DFT results

* Sc3Fe5C2 (space group P4/mbm): GGA-PBE ΔHf -0.13 eV/atom
* In4SeS3 (space group P1): r2SCAN+D3(BJ) ΔHf -0.72 eV/atom
* ordered Sc₀.₇₅Ga₀.₂₅N (space group Pm-3m): MACE-MPA-0 (machine-learned potential) ΔHf -1.43 eV/atom
* TeI2 (space group P42/mnm): r2SCAN+D3(BJ) ΔHf -0.23 eV/atom